DFT results

Task: estimate the r2SCAN with spin–orbit coupling result for TiFeNiGa in F-43m.
Answer: magnetocrystalline anisotropy constant -0.16 MJ/m³ and magnetocrystalline energy -0.051 meV per magnetic atom

Q: What does r2SCAN with spin–orbit coupling give for hexagonal ScCoP in P-62m?
A: The magnetocrystalline anisotropy constant is -0.24 MJ/m³ and the magnetocrystalline energy is -0.062 meV per magnetic atom.

Task: estimate the r2SCAN with spin–orbit coupling result for tetragonal Hf3Mn2Rh in P4/mmm.
Answer: magnetocrystalline anisotropy constant -0.50 MJ/m³ and magnetocrystalline energy -0.15 meV per magnetic atom

Task: estimate the r2SCAN with spin–orbit coupling result for trigonal Eu2H3I in P-3m1.
Answer: magnetocrystalline anisotropy constant -2.42 MJ/m³ and magnetocrystalline energy -0.84 meV per magnetic atom

Task: estimate the r2SCAN with spin–orbit coupling result for tetragonal Ti5TaCo4 in P4/mmm.
Answer: magnetocrystalline anisotropy constant 0.28 MJ/m³, magnetocrystalline energy 0.063 meV per magnetic atom, magnetocrystalline anisotropy field μ₀H_A 2.6 T, magnetic hardness parameter κ 2.14 and upper limit of the energy product 16 kJ/m³

Task: estimate the r2SCAN with spin–orbit coupling result for rhombohedral Mn3Sc3Se8 in R-3m.
Answer: magnetocrystalline anisotropy constant 0.082 MJ/m³ and magnetocrystalline energy 0.057 meV per magnetic atom

Q: What does r2SCAN with spin–orbit coupling give for orthorhombic VFe14Co in Cmmm?
A: The magnetocrystalline anisotropy constant is 0.040 MJ/m³ and the magnetocrystalline energy is 0.0029 meV per magnetic atom.

Task: estimate the r2SCAN with spin–orbit coupling result for orthorhombic Ni14RuCu in Amm2.
Answer: magnetocrystalline anisotropy constant 0.085 MJ/m³ and magnetocrystalline energy 0.0061 meV per magnetic atom

Task: estimate the r2SCAN with spin–orbit coupling result for orthorhombic Sc3Mg2Co in Cmmm.
Answer: magnetocrystalline anisotropy constant 0.037 MJ/m³ and magnetocrystalline energy 0.030 meV per magnetic atom

Task: estimate the r2SCAN with spin–orbit coupling result for cubic MnCoRuAl in F-43m.
Answer: magnetocrystalline anisotropy constant 0.95 MJ/m³ and magnetocrystalline energy 0.15 meV per magnetic atom

Task: estimate the r2SCAN with spin–orbit coupling result for Fe3SnGe in R-3m.
Answer: magnetocrystalline anisotropy constant 0.65 MJ/m³, magnetocrystalline energy 0.10 meV per magnetic atom, magnetocrystalline anisotropy field μ₀H_A 1.5 T, magnetic hardness parameter κ 0.82 and upper limit of the energy product 239 kJ/m³

Task: estimate the r2SCAN with spin–orbit coupling result for trigonal SrCoAsO6 in P312.
Answer: magnetocrystalline anisotropy constant -0.81 MJ/m³ and magnetocrystalline energy -0.56 meV per magnetic atom

Q: What does r2SCAN with spin–orbit coupling give for tetragonal CrMn3Rh12 in P4/mmm?
A: The magnetocrystalline anisotropy constant is 0.62 MJ/m³ and the magnetocrystalline energy is 0.21 meV per magnetic atom.

Task: estimate the r2SCAN with spin–orbit coupling result for monoclinic CoNi5Pt2 in C2/m.
Answer: magnetocrystalline anisotropy constant 2.93 MJ/m³, magnetocrystalline energy 0.29 meV per magnetic atom, magnetocrystalline anisotropy field μ₀H_A 9.0 T, magnetic hardness parameter κ 2.33 and upper limit of the energy product 135 kJ/m³

Task: estimate the r2SCAN with spin–orbit coupling result for tetragonal TaV2Au2 in I4/mmm.
Answer: magnetocrystalline anisotropy constant 2.32 MJ/m³ and magnetocrystalline energy 0.59 meV per magnetic atom

Q: What does r2SCAN with spin–orbit coupling give for monoclinic VCoRh in Cm?
A: The magnetocrystalline anisotropy constant is 0.0089 MJ/m³ and the magnetocrystalline energy is 0.0010 meV per magnetic atom.

Q: What does r2SCAN with spin–orbit coupling give for tetragonal YCoPdGe2 in I-4m2?
A: The magnetocrystalline anisotropy constant is 0.11 MJ/m³ and the magnetocrystalline energy is 0.060 meV per magnetic atom.

Task: estimate the r2SCAN with spin–orbit coupling result for YTiAs in I4/mmm.
Answer: magnetocrystalline anisotropy constant 0.019 MJ/m³ and magnetocrystalline energy 0.0072 meV per magnetic atom

Task: estimate the r2SCAN with spin–orbit coupling result for CoTi2S4 in C2/m.
Answer: magnetocrystalline anisotropy constant 0.21 MJ/m³ and magnetocrystalline energy 0.15 meV per magnetic atom

Task: estimate the r2SCAN with spin–orbit coupling result for triclinic Bi2MnF12 in P1.
Answer: magnetocrystalline anisotropy constant 0.022 MJ/m³ and magnetocrystalline energy 0.028 meV per magnetic atom

Task: estimate the r2SCAN with spin–orbit coupling result for hexagonal MnPtGa in P-62m.
Answer: magnetocrystalline anisotropy constant 2.18 MJ/m³, magnetocrystalline energy 0.62 meV per magnetic atom, magnetocrystalline anisotropy field μ₀H_A 5.3 T, magnetic hardness parameter κ 1.59 and upper limit of the energy product 216 kJ/m³

Task: estimate the r2SCAN with spin–orbit coupling result for orthorhombic Cr3SiB4 in Pmmm.
Answer: magnetocrystalline anisotropy constant 0.043 MJ/m³ and magnetocrystalline energy 0.018 meV per magnetic atom

Q: What does r2SCAN with spin–orbit coupling give for tetragonal ordered VMnCoGe0.5Si0.5 in P-4m2?
A: The magnetocrystalline anisotropy constant is 0.011 MJ/m³ and the magnetocrystalline energy is 0.0011 meV per magnetic atom.

Task: estimate the r2SCAN with spin–orbit coupling result for monoclinic Na2Fe(SO4)F3 in P21/m.
Answer: magnetocrystalline anisotropy constant 0.031 MJ/m³ and magnetocrystalline energy 0.026 meV per magnetic atom

Task: estimate the r2SCAN with spin–orbit coupling result for La3MnAl3Si2 in P-62m.
Answer: magnetocrystalline anisotropy constant -0.052 MJ/m³ and magnetocrystalline energy -0.065 meV per magnetic atom

Q: What does r2SCAN with spin–orbit coupling give for tetragonal VPd9Sb2 in P4/mmm?
A: The magnetocrystalline anisotropy constant is 0.80 MJ/m³ and the magnetocrystalline energy is 0.94 meV per magnetic atom.

Task: estimate the r2SCAN with spin–orbit coupling result for rhombohedral Mn3Co3Si2 in R3m.
Answer: magnetocrystalline anisotropy constant -0.16 MJ/m³ and magnetocrystalline energy -0.015 meV per magnetic atom

Task: estimate the r2SCAN with spin–orbit coupling result for hexagonal YMn6Ge6 in P6/mmm.
Answer: magnetocrystalline anisotropy constant -0.050 MJ/m³ and magnetocrystalline energy -0.0099 meV per magnetic atom

Task: estimate the r2SCAN with spin–orbit coupling result for Mn5Sb2 in Ibam.
Answer: magnetocrystalline anisotropy constant 0.23 MJ/m³ and magnetocrystalline energy 0.033 meV per magnetic atom

Task: estimate the r2SCAN with spin–orbit coupling result for tetragonal MgNi8 in I4/mmm.
Answer: magnetocrystalline anisotropy constant -0.19 MJ/m³ and magnetocrystalline energy -0.015 meV per magnetic atom

Task: estimate the r2SCAN with spin–orbit coupling result for rhombohedral NiPt2Ag in R3m.
Answer: magnetocrystalline anisotropy constant 1.95 MJ/m³, magnetocrystalline energy 0.72 meV per magnetic atom, magnetocrystalline anisotropy field μ₀H_A 18 T, magnetic hardness parameter κ 5.83 and upper limit of the energy product 14 kJ/m³

Q: What does r2SCAN with spin–orbit coupling give for tetragonal NiRh2Pt9 in P4/mmm?
A: The magnetocrystalline anisotropy constant is -1.31 MJ/m³ and the magnetocrystalline energy is -0.48 meV per magnetic atom.